DFT (r2SCAN) predicts that Rh₃PdGa₂ (No. 10) has a lowest optical phonon at the zone centre (negative if imaginary) of 63.17 cm⁻¹.
PET-MAD-S 1.6 (machine-learned potential) gives W₅GeSi₄ (No. 123) a lowest optical phonon at the zone centre (negative if imaginary) of 64.13 cm⁻¹.